Simulation summary

When Cu7InP16 (P1) is calculated with r2SCAN, the ρ is 4.20 g/cm3, the energy relative to competing phases is 92 meV per atom, the cohesive energy is 3.59 eV/atom and the total DOS at the Fermi energy is 0.09 per eV per atom.
When monazite-type HoPO4 is calculated with HSE06 (remark: 4f levels left out), the calculated electronic band gap is 7.89 eV.
We ran r²SCANh on Ca7Cu16ZnS16 (C2) and found that its volume is 17.1 Å3/atom.
When GaAlN2 (P3m1) is calculated with r²SCAN+rVV10 (remark: no self-trapped carrier was found), the self-trapping energy for holes is 0.00 eV.
When the orthorhombic CaHfO3(010) surface is calculated with DD-RSH-CAM, as a correction to r²SCAN+rVV10 (remark: from the mean of two faces 1.5 eV apart; about 1.2 eV more on a face of like energy), the IP (DD-RSH-CAM) is 7.13 eV and the depth of the DD-RSH-CAM conduction band minimum below the vacuum level is -0.49 eV.
We ran r2SCAN on a V_Ni[0] center in FeCo4Ni7 (P4/mmm) (Ni-rich) and found that its formation enthalpy is 1.55 eV.
When Bi2TeBr (R-3m) is calculated with r²SCAN+rVV10, the volume is 35.8 Å3/atom.
When Zr16B (P-3m1) (no spin) is calculated with r2SCAN, the volume is 22.8 Å3/atom.